First-principles data

We ran HSE12 on ZnGeAs$_2$ [P$\bar{4}$m2] and found that its density of states N(E) averaged over approximately E$_F$ ± 0.4 eV is 0.012 states/eV per atom. We ran hybrid DFT (HSE06) on antimony substituting for selenium (site 7 of 8) in Ta$_2$WMoSe$_8$ [P1] (1 in 16) (remark: doubtful: the cells may differ in a second way, such as a distortion that only some of them made, so their differences needn't come from the stated change) and found that its density of states N(E) averaged over approximately E$_F$ ± 0.4 eV is 0.305 states/eV per atom. We ran SCAN+rVV10 on Ti$_7$VSi$_8$ [Pmmm] and found that its density of states N(E) averaged over approximately E$_F$ ± 0.4 eV is 0.584 states/eV per atom. We ran DFT (r2SCAN) on Zr substituting for Ti (3-fold site) in Ti3ZnC2 [P63/mmc] (1 in 24) and found that its density of states N(E) averaged over approximately E$_F$ ± 0.4 eV is 0.441 states/eV per atom. When Ag substituting for Ir (site 2 of 3) in W2Ir5Pt [Amm2] (1 in 20) is calculated with OFR2, the density of states N(E) averaged over approximately E$_F$ ± 0.4 eV is 0.697 states/eV per atom. We ran r²SCAN+SOC on arsenic substituting for niobium in Nb$_3$Te [Pm$\bar{3}$n] (2.08% As) and found that its density of states N(E) averaged over approximately E$_F$ ± 0.4 eV is 0.524 states/eV per atom. We ran r²SCAN+SOC on phosphorus substituting for carbon in Zr$_2$TiC [P$\bar{6}$m2] (1 in 8) (remark: doubtful: the average over energy may be far from the value at the Fermi level itself, and can even change the other way) and found that its density of states N(E) averaged over approximately E$_F$ ± 0.4 eV is 0.794 states/eV per atom. We ran MS2 on neutral antisite germanium on the arsenic sublattice in Sc$_{10}$Ge$_3$As$_3$ [P$\bar{6}$2m] (32-atom cell) and found that its density of states N(E) averaged over approximately E$_F$ ± 0.4 eV is 0.670 states/eV per atom. When a neutral germanium-site vacancy (site 2 of 3) in ScGe$_2$ [C2/c] (48-atom cell) is calculated with DFT (r2SCAN), the density of states N(E) averaged over approximately E$_F$ ± 0.4 eV is 0.412 states/eV per atom. We ran r²SCAN+D3(BJ)+SOC on neutral antisite aluminum on the gallium sublattice in BaZnGa$_2$Al [I$\bar{4}$m2] (25-atom cell) and found that its density of states N(E) averaged over approximately E$_F$ ± 0.4 eV is 0.319 states/eV per atom. When Mg2Hf2Pt3 [R3m] is calculated with optB88-vdW, the density of states N(E) averaged over approximately E$_F$ ± 0.4 eV is 0.421 states/eV per atom. When Ti$_6$Cd$_2$P [P$\bar{6}$2m] is calculated with rMS-RPBEl, the density of states N(E) averaged over approximately E$_F$ ± 0.4 eV is 1.295 states/eV per atom. When a neutral O vacancy (site 2 of 3) in Ru2O5 [C2/m] (28-atom cell) is calculated with DFT-PBEsol, the density of states N(E) averaged over approximately E$_F$ ± 0.4 eV is 0.513 states/eV per atom. When a neutral scandium-site vacancy in ScZn$_2$ [P$\bar{6}$2m] (27-atom cell) is calculated with r²SCAN+D3(BJ), the density of states N(E) averaged over approximately E$_F$ ± 0.4 eV is 0.564 states/eV per atom. When Ir2Pt [Cmcm] is calculated with r²SCAN+rVV10, the density of states N(E) averaged over approximately E$_F$ ± 0.4 eV is 1.133 states/eV per atom. We ran mTASK on Hf3Zr3TiN8 [R-3m] and found that its density of states N(E) averaged over approximately E$_F$ ± 0.4 eV is 0.199 states/eV per atom.